{"formula": "LaIrSi", "sg": "P213", "case": "(111) surface, ending in 3 Si over Ir", "xc": "r²SCAN", "vacuum work function [eV]": 4.52}
{"formula": "D023 HfAl3", "case": "(001) face, 2 Al termination above Al", "xc": "r²SCAN", "vacuum work function [eV]": 4.22}